At the r2SCAN+rVV10 level, I4/mmm WSi2(001) on Fm-3m BaTe(100) (remark: this method failed a lab check: work of separation) shows a work of separation of 0.89 J/m². According to r²SCAN, an interstitial H atom at the interface between C54-TiSi₂(311) and the Si(111) substrate (areal density 0.43 × 10¹⁴ cm⁻²) (remark: the contact is strongly strained; an idealized interface; this method failed its lab check) has a segregation energy (from the interior of Si) of -1.41 eV and a segregation energy (from the interior of C54-TiSi2) of -0.25 eV. According to r2SCAN+rVV10, WSi-terminated W₅Si₃(110) (W5Si3 structure) with a Re(0001) overlayer has a work of separation of 5.15 J/m², a work of adhesion (at most twice the metal's surface energy) of 5.15 J/m², a contact angle of 53 degrees and a spacing of 2.01 Å. At the r2SCAN+rVV10 level, a film of tetragonal Zr₅Te₄(100) on cubic FeSi(110) shows a shortest distance across of 2.37 Å and an interface dipole of -1.82 eV.